## N2 adsorbed on Ni(111)
detailed balance with unit sticking on r²SCAN+rVV10//rev-vdW-DF2 results
remark: the same calculation in rev-vdW-DF2 missed its lab check on binding energies
common logarithm of the desorption rate coefficient k_des in s⁻¹ at 200 °C: 9.5
common logarithm of the desorption rate coefficient k_des in s⁻¹ at 300 °C: 10.4
common logarithm of the desorption rate coefficient k_des in s⁻¹ at 400 °C: 11.0

## SiCl₄/TiSi(210) (Si termination, lattice parameters b < c < a)
detailed balance with unit sticking on r²SCAN+rVV10//rev-vdW-DF2 results
remark: the same calculation in rev-vdW-DF2 missed its lab check on binding energies
common logarithm of the desorption rate coefficient k_des in s⁻¹ at 200 °C: 10.2
common logarithm of the desorption rate coefficient k_des in s⁻¹ at 300 °C: 11.1
common logarithm of the desorption rate coefficient k_des in s⁻¹ at 400 °C: 11.7

## CH₃Cl on N/Ti-terminated TiN(100)
detailed balance with unit sticking on rev-vdW-DF2 results
remark: this method missed its lab check on binding energies
common logarithm of the desorption rate coefficient k_des in s⁻¹ at 200 °C: 10.7
common logarithm of the desorption rate coefficient k_des in s⁻¹ at 300 °C: 11.4
common logarithm of the desorption rate coefficient k_des in s⁻¹ at 400 °C: 11.8

## cyclo[CH2CH2CH2CH2CH2] adsorbed on N-terminated ε-TaN(10-11)
detailed balance with unit sticking on r²SCAN+rVV10//rev-vdW-DF2 results
remark: the same calculation in rev-vdW-DF2 missed its lab check on binding energies
common logarithm of the desorption rate coefficient k_des in s⁻¹ at 200 °C: 7.1
common logarithm of the desorption rate coefficient k_des in s⁻¹ at 300 °C: 8.7
common logarithm of the desorption rate coefficient k_des in s⁻¹ at 400 °C: 9.8

## Si₂H₆ adsorbed on the (010) surface of ScSi with mixed Sc/Si termination (lattice parameters c < a < b)
detailed balance with unit sticking on rev-vdW-DF2 results
remark: this method missed its lab check on binding energies
common logarithm of the desorption rate coefficient k_des in s⁻¹ at 200 °C: -2.3
common logarithm of the desorption rate coefficient k_des in s⁻¹ at 300 °C: 1.1
common logarithm of the desorption rate coefficient k_des in s⁻¹ at 400 °C: 3.5

## CH3 adsorbed on Si-terminated ZrSi2(021) (axes c < a < b)
detailed balance with unit sticking on optB88-vdW//rev-vdW-DF2 results
remark: the same calculation in rev-vdW-DF2 missed its lab check on binding energies
common logarithm of the desorption rate coefficient k_des in s⁻¹ at 200 °C: -11.7
common logarithm of the desorption rate coefficient k_des in s⁻¹ at 300 °C: -6.8
common logarithm of the desorption rate coefficient k_des in s⁻¹ at 400 °C: -3.4

## adsorbed SiF₄ on the Si-terminated (011) surface of MnP-type RhSi (axis convention b < a < c)
detailed balance with unit sticking on optB88-vdW//rev-vdW-DF2 results
remark: the same calculation in rev-vdW-DF2 missed its lab check on binding energies
common logarithm of the desorption rate coefficient k_des in s⁻¹ at 200 °C: 11.9
common logarithm of the desorption rate coefficient k_des in s⁻¹ at 300 °C: 12.3
common logarithm of the desorption rate coefficient k_des in s⁻¹ at 400 °C: 12.6

## CH₃NCH₂ on Hf/N-terminated HfN(100)
detailed balance with unit sticking on optB88-vdW//rev-vdW-DF2 results
remark: the same calculation in rev-vdW-DF2 missed its lab check on binding energies; the program warned about an electronic state
common logarithm of the desorption rate coefficient k_des in s⁻¹ at 200 °C: -5.5
common logarithm of the desorption rate coefficient k_des in s⁻¹ at 300 °C: -1.6
common logarithm of the desorption rate coefficient k_des in s⁻¹ at 400 °C: 1.1

## AlClF2 adsorbed on Al/Rh-terminated RhAl(110)
detailed balance with unit sticking on RPBE//rev-vdW-DF2 results
remark: the same calculation in rev-vdW-DF2 missed its lab check on binding energies; some starts fell apart, so it may be short-lived
common logarithm of the desorption rate coefficient k_des in s⁻¹ at 200 °C: 5.1
common logarithm of the desorption rate coefficient k_des in s⁻¹ at 300 °C: 7.1
common logarithm of the desorption rate coefficient k_des in s⁻¹ at 400 °C: 8.5

## AlH(CH₃)₂ on Al/Ir-terminated IrAl(110)
detailed balance with unit sticking on optB88-vdW//rev-vdW-DF2 results
remark: the same calculation in rev-vdW-DF2 missed its lab check on binding energies; a bond is so stretched that an adsorbate may be little more than its pieces
common logarithm of the desorption rate coefficient k_des in s⁻¹ at 200 °C: -11.9
common logarithm of the desorption rate coefficient k_des in s⁻¹ at 300 °C: -6.9
common logarithm of the desorption rate coefficient k_des in s⁻¹ at 400 °C: -3.4

## Al(N(CH₃)₂)2F surface species on the Al-terminated (100) facet of RuAl
detailed balance with unit sticking on optB88-vdW//rev-vdW-DF2 results
remark: the same calculation in rev-vdW-DF2 missed its lab check on binding energies
common logarithm of the desorption rate coefficient k_des in s⁻¹ at 200 °C: -16.0
common logarithm of the desorption rate coefficient k_des in s⁻¹ at 300 °C: -9.7
common logarithm of the desorption rate coefficient k_des in s⁻¹ at 400 °C: -5.3

## C2H2 adsorbed on Si-terminated CoSi2(111)
detailed balance with unit sticking on r²SCAN+rVV10//rev-vdW-DF2 results
remark: the same calculation in rev-vdW-DF2 missed its lab check on binding energies
common logarithm of the desorption rate coefficient k_des in s⁻¹ at 200 °C: -12.0
common logarithm of the desorption rate coefficient k_des in s⁻¹ at 300 °C: -6.9
common logarithm of the desorption rate coefficient k_des in s⁻¹ at 400 °C: -3.3

## Al(N(CH3)2)2(iPr-amd) adsorbed on Al/Co-terminated CoAl(110), iPr-amd: N,N'-diisopropylacetamidinate
detailed balance with unit sticking on r²SCAN+rVV10//rev-vdW-DF2 results
remark: the same calculation in rev-vdW-DF2 missed its lab check on binding energies; the slab's lower magnetic state isn't used
common logarithm of the desorption rate coefficient k_des in s⁻¹ at 200 °C: 1.2
common logarithm of the desorption rate coefficient k_des in s⁻¹ at 300 °C: 4.8
common logarithm of the desorption rate coefficient k_des in s⁻¹ at 400 °C: 7.4

## CH₂CO/Rh(211)
detailed balance with unit sticking on RPBE//rev-vdW-DF2 results
remark: the same calculation in rev-vdW-DF2 missed its lab check on binding energies
common logarithm of the desorption rate coefficient k_des in s⁻¹ at 200 °C: 9.0
common logarithm of the desorption rate coefficient k_des in s⁻¹ at 300 °C: 10.6
common logarithm of the desorption rate coefficient k_des in s⁻¹ at 400 °C: 11.7

## AlH₂F adsorbed on the Al-terminated Al₃Ta(110) surface
detailed balance with unit sticking on r²SCAN+rVV10//rev-vdW-DF2 results
remark: the same calculation in rev-vdW-DF2 missed its lab check on binding energies
common logarithm of the desorption rate coefficient k_des in s⁻¹ at 200 °C: -6.9
common logarithm of the desorption rate coefficient k_des in s⁻¹ at 300 °C: -2.7
common logarithm of the desorption rate coefficient k_des in s⁻¹ at 400 °C: 0.2

## Si2H6 adsorbed on Si-terminated C49-TiSi2(021) (axes a < c < b)
detailed balance with unit sticking on r²SCAN+rVV10//rev-vdW-DF2 results
remark: the same calculation in rev-vdW-DF2 missed its lab check on binding energies
common logarithm of the desorption rate coefficient k_des in s⁻¹ at 200 °C: 12.7
common logarithm of the desorption rate coefficient k_des in s⁻¹ at 300 °C: 13.2
common logarithm of the desorption rate coefficient k_des in s⁻¹ at 400 °C: 13.5